First-principles data

N at the Σ3 (112)[1-10] coherent twin boundary in bcc W, interstitial site, solute coverage 8.13 atoms/nm²
functional: r2SCAN
shortest nitrogen-tungsten distance: 2.07 angstrom
Bader-analysis charge state of the nitrogen solute (negative = electrons gained): -1.64 e
dilation normal to the GB plane relative to the clean GB: 0.40 angstrom